{"formula": "orthorhombic Li3Cl2At", "sg": "Imm2, orthorhombic", "case": "under biaxial strain of +1.2% in the (001) plane", "xc": "r2SCAN", "d_max from Li to its first coordination shell [Å]": 2.422, "out-of-plane strain normal to (001) [%]": -2.079}
{"formula": "Li2PbGeS3Se", "sg": "Cm", "case": "-2% biaxial strain in the (010) plane", "xc": "r2SCAN", "d_max from Li to its first coordination shell [Å]": 2.577, "out-of-plane strain normal to (010) [%]": 1.544}